Simulation summary

* Sn$_2$GeTe$_3$ (Immm, orthorhombic): r2SCAN+rVV10 density of states at the Fermi energy 0.005 per eV per atom
* Ti$_2$TaGe (P4/mmm, tetragonal): r²SCAN density of states at the Fermi energy 0.77 per eV per atom
* Tb$_2$Fe$_2$Si$_2$C (C2/m, monoclinic): r²SCAN density of states at the Fermi energy 0.33 per eV per atom
* Ce2Zn5Pb (Cmcm): r²SCAN density of states at the Fermi energy 0.55 per eV per atom
* antiperovskite La$_3$InC: r²SCAN density of states at the Fermi energy 0.55 per eV per atom
* Y$_2$CuN (Cmcm, orthorhombic): r²SCAN density of states at the Fermi energy 0.44 per eV per atom
* C36 ZrFe$_2$ (P6$_3$/mmc, hexagonal): r²SCAN density of states at the Fermi energy 0.61 per eV per atom
* Ru$_6$Al$_5$Si (Cmmm, orthorhombic): r²SCAN density of states at the Fermi energy 0.69 per eV per atom
* Hf$_3$Ti$_2$Ga$_3$ (P6$_3$/mcm, hexagonal): r²SCAN density of states at the Fermi energy 0.55 per eV per atom
* Ti4VGa5 (P4/mmm): r²SCAN density of states at the Fermi energy 0.53 per eV per atom
* BaIrO3 (P63mc): r²SCAN density of states at the Fermi energy 0.49 per eV per atom
* Mg$_2$Ag$_8$In (Imm2, orthorhombic): r²SCAN density of states at the Fermi energy 0.28 per eV per atom